According to r2SCAN+rVV10, monoclinic La<sub>6</sub>As<sub>2</sub>P<sub>3</sub>Te (C2/m, monoclinic) has an elastic constant (C11) of 164 GPa, an elastic constant (C12) of 26.9 GPa, an elastic constant (C13) of 31.0 GPa, an elastic constant (C22) of 129 GPa, an elastic constant (C23) of 64.9 GPa and an elastic constant (C33) of 125 GPa.

At the DFT-r2SCAN level, orthorhombic Sc<sub>3</sub>TiN<sub>4</sub> (Cmmm, orthorhombic) shows an elastic constant (C44) of 188 GPa, an elastic constant (C55) of 177 GPa and an elastic constant (C66) of 189 GPa.

At the DFT-r2SCAN level, trigonal Zr<sub>2</sub>N (P-3m1, trigonal) shows an elastic constant (C11) of 324 GPa, an elastic constant (C12) of 60.3 GPa, an elastic constant (C13) of 88.5 GPa, an elastic constant (C33) of 311 GPa, an elastic constant (C44) of 40.3 GPa and an elastic constant (C14) of -34.0 GPa.

At the DFT-r2SCAN level, Ta3FeB7 (Cmcm) shows an elastic constant (C44) of 211 GPa, an elastic constant (C55) of 226 GPa and an elastic constant (C66) of 209 GPa.

According to r2SCAN+U, triclinic Mn<sub>3</sub>TeO<sub>8</sub> (P1, triclinic) has an elastic constant (C11) of 258 GPa, an elastic constant (C12) of 125 GPa, an elastic constant (C13) of 140 GPa, an elastic constant (C22) of 377 GPa, an elastic constant (C23) of 121 GPa and an elastic constant (C33) of 280 GPa.

At the DFT-r2SCAN level, monoclinic Ni<sub>2</sub>Ir (C2/m, monoclinic) shows an elastic constant (C46) of -15.0 GPa.

According to DFT-r2SCAN, tetragonal Ru<sub>5</sub>AlSi<sub>4</sub> (P4/mmm, tetragonal) has an elastic constant (C11) of 524 GPa, an elastic constant (C12) of 141 GPa, an elastic constant (C13) of 140 GPa, an elastic constant (C33) of 503 GPa, an elastic constant (C44) of 64.4 GPa and an elastic constant (C66) of 96.0 GPa.

According to DFT-r2SCAN, tetragonal ZrRu<sub>2</sub>IrB (P4/mmm, tetragonal) has an elastic constant (C11) of 533 GPa, an elastic constant (C12) of 119 GPa, an elastic constant (C13) of 124 GPa, an elastic constant (C33) of 580 GPa, an elastic constant (C44) of 136 GPa and an elastic constant (C66) of 138 GPa.

At the DFT-r2SCAN level, cubic Cu<sub>3</sub>CrSe<sub>4</sub> (P-43m, cubic) shows an elastic constant (C11) of 66.5 GPa, an elastic constant (C12) of 22.4 GPa and an elastic constant (C44) of 16.3 GPa.

At the DFT-r2SCAN level, tetragonal Ti2Ni2AlBi (I-42d, #122) shows an elastic constant (C11) of 233 GPa, an elastic constant (C12) of 79.3 GPa, an elastic constant (C13) of 75.1 GPa, an elastic constant (C33) of 225 GPa, an elastic constant (C44) of 71.6 GPa and an elastic constant (C66) of 70.8 GPa.

According to DFT-r2SCAN, K2LiGaAs2 (Cmce) has an elastic constant (C11) of 71.9 GPa, an elastic constant (C12) of 14.9 GPa, an elastic constant (C13) of 10.1 GPa, an elastic constant (C22) of 40.2 GPa, an elastic constant (C23) of 15.6 GPa and an elastic constant (C33) of 65.8 GPa.

According to DFT-r2SCAN, Ti3V3C (Fd-3m) has an elastic constant (C11) of 212 GPa, an elastic constant (C12) of 131 GPa and an elastic constant (C44) of 59.0 GPa.

At the DFT-r2SCAN level, monoclinic Tb<sub>3</sub>Co<sub>2</sub>Ge<sub>4</sub> (C2/m, monoclinic) shows an elastic constant (C46) of 8.8 GPa.

According to DFT-r2SCAN, Y2H4S (R-3m) has an elastic constant (C11) of 203 GPa, an elastic constant (C12) of 51.4 GPa, an elastic constant (C13) of 31.9 GPa, an elastic constant (C33) of 187 GPa, an elastic constant (C44) of 51.2 GPa and an elastic constant (C14) of 8.9 GPa.

According to r2SCAN+rVV10, K3Os(SO2)(CN)4·H2O (P-1) has an elastic constant (C11) of 49.7 GPa, an elastic constant (C12) of 22.4 GPa, an elastic constant (C13) of 26.3 GPa, an elastic constant (C22) of 47.9 GPa, an elastic constant (C23) of 21.2 GPa and an elastic constant (C33) of 47.7 GPa.

At the DFT-r2SCAN level, triclinic Ba<sub>4</sub>Ti<sub>11</sub>O<sub>26</sub> (P1, triclinic) shows an elastic constant (C24) of -6.0 GPa, an elastic constant (C25) of -0.7 GPa, an elastic constant (C26) of 1.2 GPa, an elastic constant (C34) of -15.6 GPa, an elastic constant (C35) of -0.6 GPa and an elastic constant (C36) of 0.0 GPa.

At the DFT-r2SCAN level, Pd2Pt4Au (C2/m) shows an elastic constant (C44) of 62.0 GPa, an elastic constant (C55) of 43.4 GPa, an elastic constant (C66) of 74.8 GPa, an elastic constant (C15) of -15.4 GPa, an elastic constant (C25) of 5.8 GPa and an elastic constant (C35) of 11.8 GPa.

At the DFT-r2SCAN level, HoPS (Pnma) shows an elastic constant (C11) of 196 GPa, an elastic constant (C12) of 15.7 GPa, an elastic constant (C13) of 51.5 GPa, an elastic constant (C22) of 222 GPa, an elastic constant (C23) of 41.8 GPa and an elastic constant (C33) of 172 GPa.

According to DFT-r2SCAN, Sr2N2S (C2/c) has an elastic constant (C46) of -12.8 GPa.

At the DFT-r2SCAN level, monoclinic Co<sub>3</sub>NiB<sub>4</sub> (Pm, monoclinic) shows an elastic constant (C44) of 162 GPa, an elastic constant (C55) of 138 GPa, an elastic constant (C66) of 214 GPa, an elastic constant (C15) of 8.1 GPa, an elastic constant (C25) of 3.2 GPa and an elastic constant (C35) of -0.7 GPa.

According to r2SCAN+rVV10, LaGaSe3 (C2/m) has an elastic constant (C44) of 31.9 GPa, an elastic constant (C55) of 40.0 GPa, an elastic constant (C66) of 20.0 GPa, an elastic constant (C15) of 14.5 GPa, an elastic constant (C25) of 3.9 GPa and an elastic constant (C35) of 12.8 GPa.

According to DFT-r2SCAN, monoclinic Y<sub>2</sub>NiPd (P2<sub>1</sub>/m, monoclinic) has an elastic constant (C44) of 31.9 GPa, an elastic constant (C55) of 27.4 GPa, an elastic constant (C66) of 38.7 GPa, an elastic constant (C15) of -4.8 GPa, an elastic constant (C25) of 1.4 GPa and an elastic constant (C35) of -2.2 GPa.

At the DFT-r2SCAN level, tetragonal Fe<sub>3</sub>AlSi<sub>2</sub> (P4/mmm, tetragonal) shows an elastic constant (C11) of 449 GPa, an elastic constant (C12) of 148 GPa, an elastic constant (C13) of 149 GPa, an elastic constant (C33) of 432 GPa, an elastic constant (C44) of 158 GPa and an elastic constant (C66) of 160 GPa.

According to DFT-r2SCAN, SrMo6Se4S4 (P1) has an elastic constant (C24) of -12.3 GPa, an elastic constant (C25) of -6.4 GPa, an elastic constant (C26) of 7.5 GPa, an elastic constant (C34) of -6.4 GPa, an elastic constant (C35) of -13.3 GPa and an elastic constant (C36) of 7.7 GPa.